orthorhombic Se2 Te1 Zn3 [Imm2, #44]; DFT (r2SCAN); magnetic moment: 0.00 μB/atom
tetragonal Mn3 O4 Zn1 [I-42m, #121]; r2SCAN+U; magnetic moment: 0.00 μB/atom
tetragonal Ga1 K1 O2 [I-42d, #122]; DFT (r2SCAN); magnetic moment: 0.00 μB/atom
antifluorite Mg2Sn [Fm-3m, #225]; r2SCANh; magnetic moment: 0.00 μB/atom
hexagonal Mn1 Rh1 Sn1 [P6_3/mmc, #194]; DFT (r2SCAN) (remark: the magnetic order is undecided); magnetic moment: 1.37 μB/atom
monoclinic Cr6 Ga1 Ge5 Tm1 [Pm, #6]; DFT (r2SCAN) (remark: 4f moments left out); magnetic moment: 0.00 μB/atom
tetragonal Pb1 Se4 Sn1 [P4_122, #91]; DFT (r2SCAN); magnetic moment: 0.00 μB/atom
cubic Ga4 Ru1 [Im-3m, #229]; r2SCAN+rVV10; magnetic moment: 0.00 μB/atom
cubic Bi1 Pt1 Sb1 [P2_13, #198]; r2SCAN+rVV10; magnetic moment: 0.00 μB/atom
tetragonal N4 Sc3 Zr1 [I4/mmm, #139]; DFT (r2SCAN); magnetic moment: 0.00 μB/atom
tetragonal F5 O1 Ti1 Y1 [I4mm, #107]; DFT (r2SCAN); magnetic moment: 0.00 μB/atom
orthorhombic Te5 Ti1 [Cmcm, #63]; r2SCAN+rVV10; magnetic moment: 0.00 μB/atom
rhombohedral Al1 B6 Mg3 O1 [R3m, #160]; DFT (r2SCAN); magnetic moment: 0.00 μB/atom
monoclinic Sb10 Zn13 [C2, #5]; DFT (r2SCAN); magnetic moment: 0.00 μB/atom
trigonal Mn3 Ni2 Zn1 [P-3m1, #164]; DFT (r2SCAN); magnetic moment: 2.17 μB/atom
orthorhombic Mn1 N2 Si1 [Pna2_1, #33]; DFT (r2SCAN); magnetic moment: 0.00 μB/atom
hexagonal Sn3 Ti3 V2 [P6_3/mcm, #193]; DFT (r2SCAN); magnetic moment: 0.00 μB/atom
LiCr(TeO3)2 [P21]; r2SCAN+U; magnetic moment: 0.00 μB/atom
tetragonal Be1 Cu2 Ge1 Se4 [I-4, #82]; DFT (r2SCAN); magnetic moment: 0.00 μB/atom
tetragonal Ag1 Al4 Na2 Si2 [P4/nmm, #129]; DFT (r2SCAN); magnetic moment: 0.00 μB/atom
monoclinic Bi2 O5 Te1 [C2/c, #15]; r2SCAN+rVV10; magnetic moment: 0.00 μB/atom
cubic Al4 O12 Si3 [I-43d, #220]; hybrid DFT (HSE06); magnetic moment: 0.00 μB/atom
trigonal As1 Ge1 In1 S1 [P3m1, #156]; r2SCAN+rVV10; magnetic moment: 0.00 μB/atom
tetragonal Ce1 O10 Th4 [I4/mmm, #139]; hybrid DFT (HSE06); magnetic moment: 0.00 μB/atom